Simulation summary

According to r²SCAN+rVV10, the reaction Si-O + NH3 → Si-NH2 + H-O of one molecule with one Si-O bond in amorphous Zn2SiO4 (at one 1.63 Å bond picked as typical, with the attacked Si bonded to 4 O, and the leaving O to 1 Si and 2 Zn at angles of 124° and 129° to the bond, in the product) (remark: a learned potential made the glass; other bonds change too; the attacked bond doesn't fully break) has a distance between the attacked Si and the leaving O of 1.83 Å, a Si–N_mol distance at the attacked Si of 1.87 Å, a N(molecule)–H(transferred) distance of 3.39 Å and an O(leaving)–H(transferred) distance of 0.98 Å.
According to HSE06 ΔSCF on r²SCAN+rVV10 geometries, a C atom (in a molecule with no bond to the surface; bonded to 2 H and 2 C) of intact adsorbed (2,4-dimethylpentadienyl)(ethylcyclopentadienyl)ruthenium on amorphous Al2O3 with 7.2 OH per nm² (coverage 0.90 per nm²) (remark: not checked against measurements; one small patch, and a learned potential made the glass; the surface is metastable, as it has a lower form) has a core-level C 1s binding-energy shift (relative to C bonded to 2 H and 2 C in gaseous Ru(EtCp)(dmpd)) of -0.53 eV.
At the LDA on r²SCAN+rVV10 geometries level, a substrate-free film of 6 cation layers cut parallel to (0001) from a wurtzite-type AlN crystal (P63mc) (2×2 in-plane cell, positive termination decorated with F⁻ and negative termination with H⁺, 2 of each per 33 Å²) (remark: not checked against measurements; includes the effect of the field from its faces' net charge; the bare film is only metastable) shows a total-energy change per pair of compensating surface charges, relative to the bare film, with HF consumed (negative if favored) of -6.088 eV.
At the rev-vdW-DF2 level, interstitial O in the subsurface of Si-terminated tetragonal MoSi2(112) (least strongly bound atom of the O adlayer (9.7 nm⁻², 8 per cell), lowest-energy site at a depth of up to 2.15 Å, other adatoms remaining on the surface) (remark: the layer reconstructs the surface, and other reconstructions may be lower; a whole plane shifted sideways, so it may depend on the slab's size; metastable, as a structure with a displaced host atom lies over 1 eV lower) shows a frozen-host frequency of the lowest-lying of the three vibrational modes of the oxygen atom of 326 1/cm, a median of the three oxygen vibration frequencies in the rigid-lattice approximation of 400 1/cm and an O vib. freq. (fixed host, max. of 3 modes) of 706 1/cm.
According to transition-state theory on HSE06-D3(BJ)//r²SCAN+rVV10, the etch step CH3Cl(g) → CH3 (on 1 Sb) + Cl (on 1 Ga) (CH3Cl breaking its C-Cl bond) on clean (110) facet of GaSb (1.58 nm² supercell) (remark: not checked against measurements) has a common logarithm of the rate in s⁻¹ per empty site for crossing the barrier from the gas at 1 Torr and 25 °C of 0.3, a common logarithm of the rate in s⁻¹ per empty site for crossing the barrier from the gas at 1 Torr and 250 °C of 1.1, a common logarithm of the rate in s⁻¹ per empty site for crossing the barrier from the gas at 1 Torr and 600 °C of 1.7, a log₁₀ of the surface reaction rate constant k (s⁻¹) from the adsorbed state at 25 °C of 1.6, a log₁₀ of the surface reaction rate constant k (s⁻¹) from the adsorbed state at 250 °C of 5.9 and a log₁₀ of the surface reaction rate constant k (s⁻¹) from the adsorbed state at 600 °C of 8.2.
At the r²SCAN level, substitutional nickel on the gallium site (Ni_{Ga}) in GaP (minimum-energy configuration at every charge state) (remark: the spin is unsure; not checked against measurements) shows a (-/0) defect level above the top of the valence band of 0.49 eV, a pressure coefficient of ε(0/-1) − EV of 2 meV/GPa and a d[EC − ε(0/-1)]/dP of -21 meV/GPa. Measurements on GaP (F-43m) find a defect level above the valence band of 0.5 eV (for Ni, single acceptor (0/-)).
At the r²SCAN level, an O atom (bonded to 3 Zn; 3.62 Å from the defect) at interstitial H (charge +1; as a hydroxyl; nearest metals Zn at 2.4 Å, Ga at 2.4 Å, Ga at 2.5 Å, Zn at 2.6 Å and Ga at 2.7 Å) in amorphous ternary oxide containing gallium and zinc in a mole ratio of 2 to 1 (remark: not checked against measurements; a learned potential made the glass; without the cell's charged background, about 0.2 eV higher per unit of positive charge; with the core hole its sign may differ) shows an O 1s binding energy shift in the initial-state approximation, relative to the O mean in the pristine film of -0.79 eV and an initial-state contribution to the O 1s binding energy shift, referenced to the same atom with no defect present of 0.30 eV.
At the harmonic transition-state theory on RPBE//rev-vdW-DF2 level, the reaction Ni(Me-amd)* + H* → Ni* + HMe-amd* on Ni/Si-terminated NiSi(010) (axes b < a < c) (HMe-amd: N,N'-dimethylacetamidine, Me-amd: N,N'-dimethylacetamidinate) (remark: the saddle is only one stage's, and another may be higher; DFT didn't follow the whole path) shows a log10(kf/s⁻¹) at 200 °C, per site at unit coverages of 2.2, a log10(kf/s⁻¹) at 300 °C, per site at unit coverages of 4.2, a log10(kf/s⁻¹) at 400 °C, per site at unit coverages of 5.5 and a log10 of the reverse reaction rate per site in s⁻¹ at unit coverages and 300 °C of 8.7.
According to HSE06-D3(BJ)//r²SCAN+rVV10, the reaction Mg-O-H* + AlMe3 → Mg-O-AlMe2* + CH4 (next cycle's ligand exchange; following O-H* + MgCp2 → O-Mg(C5H5)* + CpH and then O-Mg(C5H5)* + H2O → O-Mg(OH)* + CpH; the grafted Mg is bonded to two O and one OH of the surface) on hydroxylated α-cristobalite SiO2(101) (single silanols, 4.9 OH/nm²) (1.63 nm² surface cell) (remark: not checked against measurements; includes a rearrangement of the surface; other bonds change too; the reference surface relaxed to a lower form; the starting fragment isn't quite the equation's; the surface rearranged as it relaxed) has an E_ads before reaction (negative = bound) of -1.53 eV.
At the PBEsol on r²SCAN geometries level, interstitial beryllium diffusion in ZrB2 [P6/mmm, no. 191] (remark: not checked against measurements) shows a barrier to migration parallel to the (001) plane of 1.20 eV, a barrier to long-range 3D migration of 1.67 eV, a ΔE (true interstitial − most stable form, on a host atom's site) of 0.00 eV and a diffusion barrier between interstitial sites, excluding paths that rest on a host atom's site of 1.20 eV.
According to DD-r²SCAN, substitutional nickel on the lanthanum site (Ni_{La}) in A-La2O3 (spin-polarized, total moment 4 μB at charge state +1 and 3 μB at charge state 0) (remark: the same atoms are lower as another defect; such values missed their lab check) has a Franck–Condon relaxation energy in charge state +1 after a vertical transition from charge state 0 of 1.06 eV, a mean number of phonons emitted (Huang–Rhys factor) on relaxing in charge state +1 from the charge 0 geometry of 38, an effective phonon energy ħΩ in charge state +1, along the +1/0 configuration coordinate of 23 meV, a Franck–Condon relaxation energy in charge state 0 after a vertical transition from charge state +1 of 1.20 eV, a mean number of phonons emitted (Huang–Rhys factor) on relaxing in charge state 0 from the charge +1 geometry of 40 and an effective phonon energy ħΩ in charge state 0, along the +1/0 configuration coordinate of 25 meV.
At the r²SCAN+rVV10 with HSE06 band edges level, silicon in an interstitial position (Si_{i}) in CdTe (at the chemical-potential limit giving the lowest formation energy, Δμ(Si) = 0 eV (elemental reference)) (remark: a lower state may be missing; not checked against measurements) shows a formation energy ΔEf with the Fermi level at the center of the bandgap of 2.79 eV.
At the RPBE ΔSCF on r²SCAN+rVV10 geometries level, a surface Co atom (bonded to H and 7 Si, and to B of the adsorbate; 0.4 Å below the adsorbate-free surface's top heavy atom) beside intact adsorbed BH3 on clean CoSi2(111) surface with Si–Co–Si trilayer termination (adsorbed at a surface density of 0.91 × 10¹⁴ per cm²) (remark: its lab check passed, but had no case like this) shows a binding energy offset of the cobalt 2p3/2 photoemission peak from the substrate's own peak of -0.08 eV.
At the LDA level, Ruddlesden-Popper Ca5Ti4O13 (stress-free, space group Cmc21, the ideal Ruddlesden-Popper cell's axes a ≤ b) (remark: this method missed its lab check) shows a length of lattice vector a of 3.780 Å, a b lattice parameter of 3.780 Å, a lattice parameter c of 34.099 Å and a volume per formula unit of 243.59 Å3.
At the level of a mean-field microkinetic model on r²SCAN+rVV10//rev-vdW-DF2 (worse than guessing on published processes), three-reactant thermal ALD of nickel on the Ni(111) facet, with a Ni(CH2CHCH2)2 dose, then an O3 dose, then a H2 dose (doses: 10 Pa for 2 s then 100 Pa for 10 s then 100 Pa for 10 s, with 5 s purges) (remark: this model missed its lab check; the model has no sink for the precursor's carbon, so any that stays limits growth; unlimited, CVD-like growth from an endless supply of gas, with solid C favoured) shows a net per-cycle Ni growth at 400 °C of 4.1 atoms/nm².
According to ωB97X-D3(BJ), gaseous SiI3CH3 has a molecular dipole moment of 1.63 D.
According to LAK ΔSCF on r²SCAN geometries, a Zn atom (neighbours O at 1.94, 2.03, 2.04 and 2.47 Å; H at 1.60 Å; nearest metal Zn at 2.92 Å; 1.6 Å from the defect) at interstitial H (charge -1; as H on metal; nearest metals Zn at 1.6 Å, Zn at 2.0 Å, Zn at 2.4 Å, Ga at 2.5 Å and Ga at 2.9 Å) in amorphous Ga-Zn oxide (Ga:Zn = 1:2) (remark: not checked against measurements; a learned potential made the glass; usually not the lowest form at this charge; includes a lasting rearrangement of the glass; without the cell's charged background, about 0.2 eV higher per unit of positive charge) has a core-electron binding energy shift ΔCEBE of Zn 2p from the Zn mean in the defect-free film of -0.12 eV.
At the r²SCAN+rVV10 level, a Ge dangling bond with three Ge back-bonds in the near-interface region of Ge(001) covered by GeO2 (0.9 Å into the Ge from interface 1, total charge 0, reaction: Ge• + H2O → Ge-OH + H) (remark: one path at one site in one model; the bonds that change differ from those named; the released atom ends up bonded, not free; may include a change elsewhere in the stack; not checked against measurements) shows an activation energy for the reverse reaction, Ea,r of 0.39 eV.
At the DD-PBE0 on HSE06 geometries level, the complex formed by substitutional zirconium on the hafnium site and substitutional yttrium on the hafnium site (Zr_{Hf}–Y_{Hf}) in monoclinic HfO2 [P2_1/c, no. 14] (charge +1, spin 1, about C1 symmetry, nucleus: Zr with 7 O at 2.00 to 2.27 Å, part of the defect, 3.65 Å from the atom with the most spin) shows a N↑ − N↓ in the atom's Voronoi cell of -0.001 electrons.
According to HSE06, an O vacancy near the interface of amorphous HfO2 on amorphous SiO2 (model 2) (1.2 Å into the amorphous SiO2 from interface 1, total charge 0, reaction: Si-Si + H2 → Si-H + H-Si) (remark: one path at one site in one model; an end point may not be fully relaxed; may include a change elsewhere in the stack; the path dips below its end; the products have a lower arrangement; not checked against measurements) has a relative energy of the final state (zero: separated neutral site and H2 gas molecule) of 0.51 eV.
According to TASK, an O vacancy near the interface of orthorhombic HfO2(100) on amorphous Al2O3 (1.9 Å into the amorphous Al2O3 from interface 2, at a site bonded to 3 Al) (remark: one site in one model; a metastable level in HSE06; not converged with the cell's size; a lower structure may be missing; the same calculation in HSE06 missed its lab check) has an ε(+2/+1) − E_VBM (orthorhombic HfO2) of 3.80 eV.
According to rev-vdW-DF2 on r²SCAN+rVV10 geometries, the reaction Ta-N + HBr → Ta-Br + H-N of one molecule with one Ta-N bond in Ta3N5 (amorphous) (at one representative 2.12 Å Ta–N bond, attacked Ta coordinated by 6 N, leaving N by 4 Ta at 88°, 99° and 171° to that bond) (remark: the same calculation in r2SCAN+rVV10 missed its lab check on reaction energies; a learned potential made the glass; other bonds change too; the search is unsure in glasses with a metal) has a ΔE_rxn (vs. free molecule + empty glass, negative = favourable) of 2.18 eV.
At the r²SCAN level, fluorine interstitial in a-InGaZnO4 (charge: -1, species: fluoride, F neighbors: Zn 1.98 Å, Zn 2.10 Å, Zn 2.28 Å) (remark: a learned potential made the glass) shows an ω_max of the defect (harmonic, host fixed) of 402 1/cm and a net atomic charge of that F from Bader analysis of -0.80 e.
At the RPBE level, tantalum-vacancy-assisted migration of tantalum-site cobalt in bcc Ta (path: the lowest for long-range travel) (remark: the same calculation in PBEsol missed its lab check) shows a minimum eigenvalue of ΔPij = Pij(saddle) − ⟨Pij(ground state)⟩, averaged over orientations, P being the elastic dipole tensor (positive for expansion) of 2.9 eV, a middle eigenvalue of ΔP = P_saddle − ⟨P_ground state⟩, with ⟨ ⟩ the average over orientations (positive for lattice expansion) of 2.9 eV and a max. principal value of the migration dipole tensor, transition state minus orientational average of the ground state (> 0 for expansion) of 5.3 eV.